Calculated properties

| Crystal | Space group | Case | Functional | Result |
|---|---|---|---|---|
| Hf4TiC5 | R-3m | compare: mixture | DFT (LDA) | volume in LDA 11.51 Å³ per atom; formation energy in LDA -0.973 eV per atom |
| LaBO3 | Pnma | - | hybrid DFT (HSE06) | formation energy -3.22 eV per atom |
| RbSr2Nb3O10 | P4/mmm | - | DFT (r2SCAN) | bulk modulus 100 GPa |
| Y3MgRh4 | R-3m | - | DFT (r2SCAN) | density 7.80 g/cm³; energy above competing phases -1 meV/atom; cohesive energy 5.28 eV/atom; states at Fermi level 0.34 per eV per atom |
| LuAlO3 | Pnma | (120) surface | DFT (r2SCAN) | surface energy 1.91 J/m² |
| SrAg2GeS4 | I222 | - | r2SCAN+rVV10 | formation energy -0.89 eV per atom |
| Tl3In5Se8 | P422 | - | hybrid DFT (HSE06) | theoretical least direct gap 0.85 eV |
| Gd5Y3O12 | I212121 | - | DFT (r2SCAN) | theoretical band gap 4.12 eV |
| Co5Ga | C2/m | - | DFT (r2SCAN) | shear modulus 77 GPa; Young's modulus 202 GPa |
| CaAl2Si2-type BaMg2As2 | P-3m1 | - | r2SCAN+rVV10 | magnetic moment 0.00 μB per atom |
| Sr3Os2O9 | R-3m | - | r2SCAN, for the best-conducting or the mean polarisation | energy of the lowest plasmon for the best-conducting or the mean polarisation 0.91 eV |
| HfRh2 | Pnma | - | DFT (r2SCAN) | phonon-limited resistivity at 300 K 55.1 μΩ cm |